Calculated properties

| Formula | Symmetry | Case | Functional | Average volume per atom [Å^3/atom] |
|---|---|---|---|---|
| Pb4SnTe5 | R-3m | -2% biaxial strain in the (0001) plane | r²SCAN+rVV10 | 33.0 |